Q: What does r2SCAN give for NaAlGe [No. 129]?
A: The ΔH<sub>f</sub> is -0.26 eV/atom.

Q: What does r2SCAN give for perovskite barium zirconium sulfide [No. 62]?
A: The ΔH<sub>f</sub> is -2.14 eV/atom.

Task: estimate the r2SCAN result for LiBe<sub>3</sub>AlS<sub>5</sub> [No. 4].
Answer: ΔH<sub>f</sub> -1.28 eV/atom

Q: What does r2SCAN+rVV10 give for Cs<sub>2</sub>BaMgCl<sub>6</sub> [No. 225]?
A: The ΔH<sub>f</sub> is -2.50 eV/atom.

Q: What does r2SCAN+U give for Li2Ni2MnO5 [C2/m]?
A: The ΔH<sub>f</sub> is -1.78 eV/atom.

Q: What does HSE06+D3 give for LaBi2Te2I5 [P21/m]?
A: The ΔH<sub>f</sub> is -0.89 eV/atom.

Q: What does r2SCAN+rVV10 give for Zn<sub>2</sub>GeSe<sub>4</sub> [No. 82]?
A: The ΔH<sub>f</sub> is -0.60 eV/atom.

Task: estimate the r2SCAN result for lithium stannate (Li<sub>2</sub>SnO<sub>3</sub>) [No. 15].
Answer: ΔH<sub>f</sub> -2.06 eV/atom

Q: What does r2SCAN give for NaIrSnH<sub>6</sub> [No. 216]?
A: The ΔH<sub>f</sub> is -0.13 eV/atom.

Q: What does r2SCAN+rVV10 give for ZnCr<sub>2</sub>Se<sub>4</sub> [No. 227]?
A: The ΔH<sub>f</sub> is -0.86 eV/atom.

Task: estimate the r2SCAN result for Li<sub>3</sub>BiZn<sub>2</sub>O<sub>6</sub> [No. 12].
Answer: ΔH<sub>f</sub> -1.64 eV/atom

Task: estimate the r2SCAN+rVV10 result for KNaLuF<sub>5</sub> [No. 12].
Answer: ΔH<sub>f</sub> -3.71 eV/atom

Task: estimate the r2SCAN+rVV10 result for TeBr<sub>2</sub>Cl<sub>2</sub> [No. 13].
Answer: ΔH<sub>f</sub> -0.59 eV/atom

Task: estimate the r2SCAN+rVV10 result for cesium metaarsenite (CsAsO<sub>2</sub>) [No. 4].
Answer: ΔH<sub>f</sub> -1.66 eV/atom

Q: What does r2SCAN give for Ba3Ti2O7 [Fmm2]?
A: The ΔH<sub>f</sub> is -3.33 eV/atom.

Task: estimate the vdW-DF-cx result for Hg<sub>3</sub>Ga<sub>2</sub>Te<sub>5</sub>Br<sub>2</sub> [No. 38].
Answer: ΔH<sub>f</sub> -0.29 eV/atom

Task: estimate the PBE result for SrAu2Bi2 [P21/m].
Answer: ΔH<sub>f</sub> -0.46 eV/atom

Q: What does r2SCAN give for AgBi(CO3)2 [R-3]?
A: The ΔH<sub>f</sub> is -1.23 eV/atom.

Task: estimate the r2SCAN result for ScCo<sub>3</sub>B [No. 221].
Answer: ΔH<sub>f</sub> -0.27 eV/atom

Task: estimate the HSE06 result for KSc<sub>2</sub>F<sub>7</sub> [No. 65].
Answer: ΔH<sub>f</sub> -3.95 eV/atom

Task: estimate the r2SCAN result for CaPdAl [No. 63].
Answer: ΔH<sub>f</sub> -0.73 eV/atom

Q: What does r2SCAN give for La2NiGe [Amm2]?
A: The ΔH<sub>f</sub> is -0.62 eV/atom.

Task: estimate the r2SCAN result for Li<sub>5</sub>H [No. 139].
Answer: ΔH<sub>f</sub> -0.09 eV/atom

Task: estimate the r2SCAN result for KNaAu<sub>2</sub>H<sub>6</sub> [No. 67].
Answer: ΔH<sub>f</sub> -0.19 eV/atom

Q: What does r2SCAN+rVV10 give for NaCaTa<sub>2</sub>O<sub>6</sub> [No. 65]?
A: The ΔH<sub>f</sub> is -3.06 eV/atom.

Q: What does r2SCAN give for NaRhSn<sub>2</sub> [No. 63]?
A: The ΔH<sub>f</sub> is -0.37 eV/atom.

Task: estimate the rev-vdW-DF2 result for potassium triiodide (KI<sub>3</sub>) [No. 12].
Answer: ΔH<sub>f</sub> -0.74 eV/atom
Experimentally, KI3 (phase not stated) has a formation enthalpy of -76.6 kcal/mol (298 K).

Q: What does r2SCAN give for TiPt<sub>2</sub>Al<sub>3</sub> [No. 224]?
A: The ΔH<sub>f</sub> is -0.86 eV/atom.

Q: What does r2SCAN+U give for Li<sub>3</sub>NiMnO<sub>5</sub> [No. 13]?
A: The ΔH<sub>f</sub> is -1.91 eV/atom.

Task: estimate the r2SCAN result for Na<sub>2</sub>CaCdAs<sub>2</sub> [No. 26].
Answer: ΔH<sub>f</sub> -0.83 eV/atom

Task: estimate the r2SCAN result for potassium dititanate (K<sub>2</sub>Ti<sub>2</sub>O<sub>5</sub>) [No. 12].
Answer: ΔH<sub>f</sub> -2.91 eV/atom

Task: estimate the r2SCAN result for KNi<sub>2</sub>In<sub>9</sub> [No. 191].
Answer: ΔH<sub>f</sub> -0.20 eV/atom